Simulation summary

surface reaction SiH$_{4}$_ad → SiH$_{3}$_ad + H_ad on Si-terminated WSi$_{2}$(112) (tetragonal phase) in the presence of 6.4 coadsorbed Br per nm², 1.24 nm² cell; optB88-vdW//rev-vdW-DF2 (remark: the same calculation in rev-vdW-DF2 missed its lab check on clean surfaces' barriers; the layer has a lower arrangement that the search missed; the surface itself rearranges; it binds differently on the clean surface); difference in gas-referenced transition-state energy between the covered and clean surfaces (covered − clean) 0.26 eV
NbCl$_{5}$* → NbCl$_{4}$* + Cl* on I-precovered, Si-terminated NbSi$_{2}$(10$\bar{1}$2) (5.2 I/nm²), 1.53 nm² cell; RPBE//rev-vdW-DF2 (remark: only an estimate, as no saddle converged; it binds differently on the clean surface); difference in gas-referenced transition-state energy between the covered and clean surfaces (covered − clean) 1.15 eV
reaction Ir(acac)(CO)2* + O* → Ir(CH3C(O)CC(CH3)O)(CO)2* + OH* on Ir(211) precovered with 7.7 O per nm², 1.82 nm² cell, acac: acetylacetonate; rev-vdW-DF2 (remark: this method missed its lab check on clean surfaces' barriers); difference in gas-referenced transition-state energy between the covered and clean surfaces (covered − clean) 1.68 eV
reaction Ni(dmap)2* → Ni(dmap)* + dmap* on Ni/Si-terminated NiSi(111) precovered with 2.6 N(CH3)2 per nm², 1.54 nm² cell, dmap: 1-dimethylamino-2-propoxide; rev-vdW-DF2 (remark: this method missed its lab check on clean surfaces' barriers; the layer rearranges into a higher form than its reference, and a lower one may exist; the clean surface was searched harder than the layer); difference in gas-referenced transition-state energy between the covered and clean surfaces (covered − clean) 2.06 eV
the reaction MoCp2Cl2* → Mo(cyclo[CCHCHCHCH])CpCl2* + H* on Mo(110) precovered with 14.3 Al per nm², 1.75 nm² cell; rev-vdW-DF2 (remark: this method missed its lab check on clean surfaces' barriers; it binds differently on the clean surface); difference in gas-referenced transition-state energy between the covered and clean surfaces (covered − clean) 1.41 eV
reaction Rh(EtCp)(cod)* + O* → Rh(cyclo[C(CHCH3)CHCHCHCH])(cod)* + OH* on Rh(211) precovered with 7.9 O per nm², 1.78 nm² cell, cod: 1,5-cyclooctadiene; r2SCAN+rVV10//rev-vdW-DF2 (remark: the same calculation in rev-vdW-DF2 missed its lab check on clean surfaces' barriers; the layer rearranges into a higher form than its reference, and a lower one may exist; the slab's lower magnetic state isn't used; it binds differently on the clean surface; the clean surface's cell may differ in width); difference in gas-referenced transition-state energy between the covered and clean surfaces (covered − clean) 2.59 eV
reaction Pt(CH3)3(Cp)* → Pt(CH3)2(Cp)* + CH3* on Si-terminated PtSi(011) (axes b < a < c) precovered with 3.8 N(CH3)2 per nm², 1.58 nm² cell; optB88-vdW//rev-vdW-DF2 (remark: the same calculation in rev-vdW-DF2 missed its lab check on clean surfaces' barriers; it binds differently on the clean surface); difference in gas-referenced transition-state energy between the covered and clean surfaces (covered − clean) 0.77 eV
reaction Ru(dmpd)2* → Ru(dmpd)* + dmpd* on Ru(10-15) precovered with 5.9 O per nm², 1.69 nm² cell, dmpd: 2,4-dimethylpentadienyl; RPBE//rev-vdW-DF2 (remark: the layer rearranges into a higher form than its reference, and a lower one may exist; the search may have missed a lower arrangement of the layer; only an estimate, as no saddle converged; it binds differently on the clean surface; DFT didn't follow the whole path; the clean surface's value is doubtful; the top lies below the separated reactants or products); difference in gas-referenced transition-state energy between the covered and clean surfaces (covered − clean) 2.26 eV
Co(CH$_{2}$CHCH$_{2}$)(CO)$_{3}$_ad → Co(CH$_{2}$CHCH$_{2}$)(CO)$_{2}$_ad + CO_ad on Co-precovered CoSi$_{2}$(111) (Si-term., 6.1 Co_ad/nm²), 1.49 nm² cell; r2SCAN+rVV10//rev-vdW-DF2 (remark: the same calculation in rev-vdW-DF2 missed its lab check on clean surfaces' barriers; the barrier may be far too high, as the path may not begin at the reactant's lowest pose; may include the slab's own magnetism; it binds differently on the clean surface); difference in gas-referenced transition-state energy between the covered and clean surfaces (covered − clean) -1.68 eV
decomposition of Si$_{3}$H$_{8}$* to SiH$_{3}$SiH$_{2}$SiH$_{2}$* + H* on Co/Si-terminated CoSi(100) preloaded with 1.9 (EtCp)/nm², 1.56 nm² cell; optB88-vdW//rev-vdW-DF2 (remark: the same calculation in rev-vdW-DF2 missed its lab check on clean surfaces' barriers; the barrier may be too low, as DFT didn't follow the whole path; the clean surface's cell may differ in width; the clean surface's value is doubtful); difference in gas-referenced transition-state energy between the covered and clean surfaces (covered − clean) 0.77 eV
reaction Al(CH3CH(CH2)CH3)3* → Al(CH3CH(CH2)CH3)2* + CH3CH(CH2)CH3* on Al-terminated RuAl(100) precovered with 1.9 (EtCp) per nm², 1.61 nm² cell; rev-vdW-DF2 (remark: this method missed its lab check on clean surfaces' barriers; counts from the reactant's rearranged layer; the top may be too high, as its layer is in a higher form than the reactant's; the search may have missed a lower arrangement of the layer; the clean surface was searched harder than the layer; it binds differently on the clean surface); difference in gas-referenced transition-state energy between the covered and clean surfaces (covered − clean) 0.77 eV
reaction Ti(N(CH3)2)2Cl2* → Ti(CH3NCH2)(N(CH3)2)Cl2* + H* on Si-terminated C54-TiSi2(111) precovered with 7.3 CH3 per nm², 1.36 nm² cell; RPBE//rev-vdW-DF2 (remark: the layer has a lower arrangement that the search missed; the surface itself rearranges; counts from the reactant's rearranged layer; may include a further rebuilding of the surface; it binds differently on the clean surface); difference in gas-referenced transition-state energy between the covered and clean surfaces (covered − clean) 0.99 eV